DFT results

- loss of one Cl atom from adsorbed SiH$_2$Cl to the Mo(111) surface, leaving SiH$_2$* and Cl*: rev-vdW-DF2 (remark: this method missed its lab check; no saddle was found on the path) barrier along the proposed path, relative to the adsorbed reactant 0.00 eV
- wurtzite AlN with Ca on 8.33% of the cation sites and Ti on 8.33% of the cation sites, (0001) film at -2% biaxial strain, one quasi-random Al40Ca4Ti4N48 cell, single domain: r2SCAN+rVV10 (remark: not checked against measurements) elastic stiffness coefficient c11 (Voigt notation) 365 GPa, elastic stiffness coefficient c12 (Voigt notation) 162 GPa, elastic stiffness coefficient c13 (Voigt notation) 122 GPa, elastic stiffness coefficient c33 (Voigt notation) 347 GPa, elastic stiffness coefficient c44 (Voigt notation) 92 GPa
- gas-phase reaction Ir(MeCp)(CO)2 + NH3 → Ir(NH2)(CO)2 + MeCpH: r2SCAN-D4//PBE0-D3(BJ) (remark: not checked against measurements; the saddle lies below the separated products; the barrier from the reactants' complex may be much higher) ΔH^‡ at 298 K for one step, referenced to isolated reactants 88.6 kJ mol⁻¹
- gaseous GaCl2(NEtMe), name: dichloro(ethylmethylamido)gallium: ωB97M-V without VV10//ωB97X-D3(BJ) (remark: not checked against measurements) static electronic polarizability (α$_{xx}$ + α$_{yy}$ + α$_{zz}$)/3 15.2 Å³
- van der Waals stack of two identically oriented BN monolayers in the Ab Bc arrangement, 0.5 GPa pressure applied perpendicular to the layers, first letter is the lowest site, anion sites in capitals: r2SCAN+rVV10 (remark: not checked against measurements) E$_{VBM}$(K) − E$_{vac}$ (top side) -5.965 eV, contribution of layer 1 from the bottom to the valence band maximum 100 %, contribution of layer 2 from the bottom to the valence band maximum 0.00 %, CBM energy at the M point referenced to the top-surface vacuum level -0.877 eV, CBM weight on layer 1 from the bottom 37 %, CBM weight on layer 2 from the bottom 63 %
- amorphous In-Ga-Zn oxide (In:Ga:Zn = 3:1:1), In atom (neighbours O at 2.06, 2.08, 2.14, 2.18 and 2.28 Å; nearest metal In at 3.22 Å; 2.65 Å from the defect) at interstitial H (charge +1; as a hydroxyl; nearest metals Ga at 2.5 Å, Zn at 2.6 Å, In at 2.7 Å, In at 2.9 Å and In at 3.1 Å): HSE06 ΔSCF on r2SCAN geometries (remark: not checked against measurements; a learned potential made the glass; without the cell's charged background, about 0.2 eV higher per unit of positive charge) In 3d XPS binding energy shift vs. the mean over In atoms in the defect-free film 0.46 eV
- clean Ru(0001), reaction Hf(MeCp)2Me(OMe) → C14H19HfO* + H* (by C-H scission; Hf(MeCp)2Me(OMe) = methoxo(methyl)bis(methylcyclopentadienyl)hafnium) at a full inhibitor layer of bis(dimethylamino)dimethylsilane (bound by SiMe2(NMe2)2 → SiC6H17N2* + ½ H2; 1.9 per nm²), less one molecule per cell,, in-plane cell area 1.57 nm², pressure of the gas 10 Pa: transition-state theory on rev-vdW-DF2//r2SCAN+rVV10 (remark: not checked against measurements; assumes that the H is carried off; with estimated vibrations) log10 of the site-normalised net rate (s⁻¹) at 150 °C, parallel reactions not considered 4.0, log10 of the site-normalised net rate (s⁻¹) at 250 °C, parallel reactions not considered 2.9, log10 of the site-normalised net rate (s⁻¹) at 350 °C, parallel reactions not considered 1.8
- polar orthorhombic (Pca2_1) ZrO$_2$, Sn on 6.25% of cation sites, uncompensated O vacancies on 3.12% of O sites, no applied stress, random alloy modelled by one Zr$_{30}$Sn$_2$O$_{62}$ SQS, single-domain, axis convention: 1 the longest axis, 3 parallel to P on the fluorite-referenced branch: DFT-HSE06 (remark: not checked against measurements) piezoelectric tensor component d$_{33}$ -0.6 pm/V, piezoelectric tensor component d$_{31}$ -5.2 pm/V, piezoelectric tensor component d$_{32}$ -3.5 pm/V, piezoelectric tensor component d$_{15}$ -6.0 pm/V, piezoelectric tensor component d$_{24}$ 7.6 pm/V, effective thin-film piezoelectric constant d33,f, clamped in plane, along c -2.95 pm/V
- perovskite CaZrO3, (110) film at -2% biaxial strain, space group Pnma, pseudocubic axes a ≤ b: DFT-PBEsol (remark: the same calculation in PBEsol on the r2SCAN+rVV10 structure missed its lab check) electronic dielectric constant along a 4.73, high-frequency dielectric constant along b 4.73, clamped-ion dielectric constant in the c direction 4.61
- amorphous HfO2 with 6.7 OH per nm², reaction O-H* + Hf(NMe2)4 → O-Hf(NMe2)3* + HNMe2 (Hf(NMe2)4 = tetrakis(dimethylamido)hafnium) at a full inhibitor layer of methanesulfonic acid (bound by MeSO3H + OH* → CH3SO3* + H2O; 4.2 per nm²), less one molecule per cell,, 1.19 nm² cell, gas at 10 Pa: transition-state theory on r2SCAN+rVV10 (remark: not checked against measurements; an unconfirmed saddle; one patch of a glass that a learned potential made; the reference layer relaxed to a lower form; with estimated vibrations) Arrhenius activation energy at 250 °C, relative to the adsorbed state 0.41 eV, log10 of the frequency factor for reaction of the adsorbed molecule in s⁻¹ at 250 °C 7.9, base-10 logarithm of the unimolecular rate constant from the adsorbed state in s⁻¹ at 250 °C 3.9, log10 k$_r$ (reverse reaction, k$_r$ in s⁻¹) at 250 °C 12.5, log10 of the reactive sticking coefficient at 250 °C -7.6
- hydroxyl-terminated wurtzite ZnO(0001) with bridging OH at a surface density of 5.6 nm⁻², C atom (in C6H6N; bonded to H and 2 C; one of 5 alike) of the adsorbed product of the step OH* + aniline → NHPh* + H2O, at a coverage of 0.92/nm²: r2SCAN+rVV10 (remark: the slab has an unscreened polarization field; the product may have lower forms) interatomic distance between bonded C and H atoms 1.09 Å, d$_{min}$(C–C) 1.38 Å, upper end of the C–C bond-length range 1.42 Å, height h above the top non-H atom of the adsorbate-free slab 2.4 Å
- otherwise H-covered Si(110), reaction GeH4(g) → GeH3* + H* (dissociative adsorption) at two bonded surface atoms (bare Si and bare Si), 1.25 nm² cell: r2SCAN+rVV10 (remark: not checked against measurements) pre-reaction adsorption energy, negative when bound -0.39 eV, E(product) − E(separated reactants) -2.50 eV
- gaseous Pd(mmp)2, mmp: 1-methoxy-2-methyl-2-propoxo: PBE0-D3(BJ) smallest Pd-O interatomic distance, central atom to ligand 1.971 Å, longest Pd–O distance from central atom to ligand 2.042 Å, IAO atomic charge at the Pd centre 0.83 e, Bader partial charge on the Pd centre 0.93 e
- pseudomorphic Cu/Ag(111): r2SCAN+rVV10 lattice misfit of the film to the substrate, relative to the film's own fcc (111) (positive = film under tensile strain) 14.5 %
- reaction Hf(N(CH3)2)2* → Hf(CH3NCH2)(N(CH3)2)* + H* on Hf/N-terminated HfN(100): RPBE//rev-vdW-DF2 (remark: the program warned about an electronic state; the barrier may be too low, as DFT didn't follow the whole path) activation energy from the adsorbed reactant 0.58 eV
- non-crystalline In–Ga–Zn oxide with [In]:[Ga]:[Zn] = 1:3:6, O atom (bonded to 1 Ga and 3 Zn; 2.85 Å from the defect) at interstitial H (charge -1; as a hydroxyl; nearest metals Zn at 2.5 Å, Ga at 2.5 Å, In at 2.6 Å, Zn at 2.6 Å and Zn at 2.9 Å): DFT-r2SCAN (remark: such values missed their lab check; a learned potential made the glass; metals trap two of the electrons, and in HSE06 such forms are almost never as stable as charge +1; includes a lasting rearrangement of the glass) ¹⁷O quadrupolar coupling constant C_Q -2.84 MHz, η$_Q$ 0.10
- non-crystalline In–Ga–Zn oxide with [In]:[Ga]:[Zn] = 4:1:1, O atom (bonded to 3 In at 2.08 to 2.13 Å), sample 3, generated by quenching, no defect introduced: HSE06 on r2SCAN geometries (remark: such values missed their lab check; a learned potential made the glass) ¹⁷O quadrupolar coupling constant C_Q 5.68 MHz
- hydroxylated α-Al$_2$O$_3$(0001) with 15.3 bridging OH/nm², after adsorption of 1.5 HF/nm², periodic surface cell, 1.37 nm² in area: r2SCAN+rVV10 (remark: a rebuilt layer, which a real surface needn't reach; from a provisional projection) ICOHP(F-Al), mean for added F bonded to 2 Al -4.90 eV, avg. F-Al bond order from ICOBI, added F on 2 Al 0.34
- electron-induced heterolytic cleavage of gas-phase Y(NH$_2$) into the Y cation and the NH$_2$ anion: CCSD(T)//ωB97X-D3(BJ) (remark: not checked against measurements; a ground state's spin is unsure) thermodynamic threshold (T = 0 K) 9.75 eV
- baddeleyite (ZrO$_2$), substitutional sulfur on the oxygen site, lowest-energy configuration for each charge state: DD-r2SCAN (remark: the supercell may bias an open shell's anisotropy; not checked against measurements) lowest principal value of the defect elastic dipole, q = -1, Fermi energy at the valence-band maximum (expansion positive) 0.0 eV, intermediate principal value of the force dipole tensor (elastic dipole, positive for dilation of the crystal) in the -1 charge state, E$_F$ at the valence band top 11.1 eV, maximum eigenvalue of the elastic dipole tensor P$_{ij}$ for q = -1 and E$_F$ = E$_{VBM}$ (positive = expansive) 21.6 eV
- single Ir adatom at a B-type step on Ir(111) with In in every other edge site: DFT-PBEsol (remark: the same calculation in r2SCAN+rVV10 missed its lab check on metal adatoms; the adatom is metastable, as it's lower once it enters or rearranges the surface; the added element's arrangement is assumed) adsorption energy at the step foot, relative to the free atom (negative = bound) -7.212 eV
- non-crystalline InGaZnO$_4$, O atom (bonded to 1 In, 1 Ga and 1 Zn; 3.53 Å from the defect) at an O vacancy (charge 0; the missing O was bonded to 1 Ga and 2 Zn; nearest metals Zn at 1.8 Å, Zn at 2.4 Å, Ga at 3.5 Å, Zn at 3.6 Å and Zn at 3.6 Å): DFT-r2SCAN (remark: such values missed their lab check; a learned potential made the glass; it may ionize in a larger cell; includes a lasting rearrangement of the glass) ¹⁷O quadrupolar coupling constant C_Q 5.04 MHz, η$_Q$ 0.38
- gas-phase dissociative electron attachment e⁻ + Ni(MeCp)(OH) → Ni(OH)⁻ + MeCp: r2SCAN-D4//ωB97X-D3(BJ) (remark: not checked against measurements; a ground state's spin is unsure) thermodynamic threshold (T = 0 K) 2.44 eV
- 3-atom Ru cluster on the bare α-MoO$_3$(010) surface, lowest-energy geometry found, no chemical reaction with the support: rev-vdW-DF2 (remark: the same calculation in r2SCAN+rVV10 missed its lab check; may include a change of the surface itself; an atom lies within the surface) adatom detachment energy (one atom, final state an isolated adatom) 0.80 eV